DFT results

When diffusion of the pair of substitutional Cl and a vacancy on N sites along the (11-21) twin boundary in WC-type TaN is calculated with DFT-PBEsol (remark: not checked against measurements; not relaxed in its magnetic state), the excess migration barrier over bulk for the easiest direction is 0.19 eV and the migration barrier in the easiest direction minus the bulk's, plus the segregation energy is -3.83 eV. When diffusion of the substitutional Mo–V_Al complex along the [1-10]-axis Σ3 (111) symmetric tilt grain boundary of IrAl (CsCl type) is calculated with DFT-r2SCAN (remark: not checked against measurements; not relaxed in its magnetic state), the excess migration barrier over bulk for the easiest direction is -1.62 eV and the migration barrier in the easiest direction minus the bulk's, plus the segregation energy is -2.40 eV. When diffusion of the B interstitial or interstitialcy along the Σ5 (310)[001] symmetric tilt grain boundary in diamond-cubic Si (charge 0) is calculated with DFT-r2SCAN (remark: not checked against measurements; a filled level lies in the conduction band, so the defect's own charge may not be the cell's), the excess migration barrier over bulk for the easiest direction is 0.51 eV and the migration barrier in the easiest direction minus the bulk's, plus the segregation energy is -0.54 eV.